## In-Ga-Zn oxide (amorphous, 1:4:1 metal atomic ratio), O atom (bonded to 2 Ga and 2 Zn at 1.86 to 2.14 Å), defect-free quenched configuration #6
r2SCAN meta-GGA results
remark: such values missed their lab check; a learned potential made the glass
nuclear quadrupole coupling constant C_Q of ¹⁷O: 3.32 MHz
EFG asymmetry parameter η: 0.57

## solid Hf(C9H20N3)2Cl2 (C9H20N3 has SMILES CCN=C([N-]C(C)(C)C)N(C)C), molecular crystal, P21/c, Z = 4 per primitive cell, hypothetical packing taken from the Zr analogue, ordered model of a disordered structure
r²SCAN+rVV10//rev-vdW-DF2 results
remark: the same calculation in rev-vdW-DF2 missed its lab check on differences between like compounds
sublimation energy excluding zero-point and thermal contributions: 170.5 kJ/mol
estimated sublimation enthalpy ΔH_sub at 298 K (static ΔE_sub − 2RT): 165.5 kJ/mol

## m-hafnium(IV) oxide, Lu_Hf-La_Hf associate, charge -1, spin 1/2, about C1 symmetry, nucleus: O with 3 Hf at 2.13 to 2.21 Å and 1 La at 2.43 Å, 4.45 Å from the atom with the most spin
HSE06 hybrid DFT results
remark: this charge is never the stable one
¹⁷O principal hyperfine coupling constant (smallest in magnitude): -1.18 MHz
oxygen-17 hyperfine interaction tensor eigenvalue with the middle absolute value: -1.22 MHz
oxygen-17 hyperfine interaction tensor eigenvalue farthest from zero: -7.32 MHz
A_iso^core(¹⁷O): 1.64 MHz

## HfO₂:Ba (6.25 cat%) in the monoclinic P21/c phase with compensating V_O on 3.12% of sites, epitaxially strained to the (001) plane of the polar phase at -2% biaxial strain, in its own lowest-energy orientation, single Hf₃₀Ba₂O₆₂ SQS
DFT (PBEsol) results
remark: not checked against measurements; the monoclinic phase is strongly distorted
mean static dielectric constant at fixed strain: 20.5
static permittivity normal to the film at fixed strain, with its long axis along the film's normal and its twofold axis in the film's plane: 18.0
average high-frequency dielectric constant ε∞: 4.92
smallest principal static relative permittivity, strain-clamped: 16.7
median principal value of the static relative permittivity tensor, constant strain: 18.6
highest principal static relative permittivity at constant strain: 26.1